First-principles data

La$_2$Pt$_4$Si$_3$Sb (space group P$\bar{4}$m2) was studied in DFT-r2SCAN, where its compression modulus equals 141 GPa. TlMnCrI6 (space group P312) was studied in r2SCAN+U+rVV10, where its effective DOS N$_v$ (T = 300 K) equals 2.1e+19 cm⁻³, its separation of the two highest valence bands in the VBM spin channel equals 0.35 eV and its energy offset to the valence-band maximum of the other spin channel equals 0.31 eV. MnV$_2$Se$_4$S$_2$ (space group R3m) was studied in r2SCAN+rVV10 (remark: metallic, and in good metals electrons carry most of the heat), where its Pugh's ratio B/G equals 1.77, its longitudinal sound velocity equals 3.78 km/s, its speed of sound (transverse waves) equals 2.15 km/s, its average speed of sound equals 2.39 km/s, its θ$_{Debye}$ equals 263 K and its theoretical minimum κ$_L$ equals 0.61 W/mK. MgZn$_2$S$_3$ (magnesium zinc sulfide) (space group Imm2) was studied in DFT-r2SCAN, where its r2SCAN gap without SOC equals 3.10 eV.